First-principles data

Task: estimate the HSE06 on r²SCAN geometries result for an O atom (bonded to 2 In, 1 Ga and 1 Zn at 1.84 to 2.31 Å) in amorphous InGaZnO4 (defect-free, quenched sample 1) (remark: such values missed their lab check; a learned potential made the glass).
Answer: oxygen-17 quadrupolar coupling C_Q 4.72 MHz